According to GGA-PBE, CoAg₂Al₃ (P3m1) (-1% uniaxial deformation along [11̄00]) has an average transverse strain of 0.384 %. According to GGA-PBEsol, Sn₃SiO₈ (R3̄) has a cell volume per atom of 10.1 Å3/atom. At the GGA-PBEsol level, Li3Sb (P4/mmm) shows a density of electronic states g(E) within roughly 0.2 eV on either side of the Fermi level of 0.457 states/eV per atom and a mean Fermi velocity ⟨v_F⟩ of 5.550 10⁵ m/s. According to PBE+D3(BJ), chalcopyrite ZnSnP₂ (-3% uniaxial deformation along [001]) has a cell volume per atom of 22.6 Å3/atom. At the HSE03 level, SrMg2FeH8 (P-3m1) shows a theoretical E_g of 3.58 eV. According to GGA-PBE, PtP₂ (Pa3̄) (in the PtAs₂ lattice) (remark: doubtful: the gap is so narrow that the bands may be inverted) has an electron band mass of 0.12 m_0. At the r2SCAN+rVV10 level, In2Ga2AlP5 (R3m) (-3.6% biaxial strain in the (0001) plane, other dimensions held) shows a hole effective mass (harmonic mean over directions) of 0.319 m_0. According to PBE0, Ga₂PSb (P4̄m2) has a theoretical E_g^dir of 1.383 eV.